Formula  System  Method  Remark  log10 of the uptake rate ratio of Ru(0001) to SiOCH at 150 °C  log10 of the uptake rate ratio of Ru(0001) to SiOCH at 250 °C  log10 of the uptake rate ratio of Ru(0001) to SiOCH at 350 °C
bare Ru(0001) versus methylated amorphous SiO2 (a model of SiOCH), with 2.8 Si-CH3 and 1.4 OH per nm²  initial uptake of (ethylcyclopentadienyl)(pyrrolyl)ruthenium after the inhibitor bis(dimethylamino)dimethylsilane (100 Pa; a full layer wherever it stays), precursor at 10 Pa  transition-state theory on r²SCAN+rVV10 (no better than guessing on published processes)  this method missed its lab check on sticking probabilities; first steps on ideal surfaces, not a film's selectivity; one patch of a glass that a learned potential made; the slab may have a lower form; this approach missed its lab check on selectivity; uptake on Ru(0001) may be too high; uptake on SiOCH is rough  6.6  4.4  3.1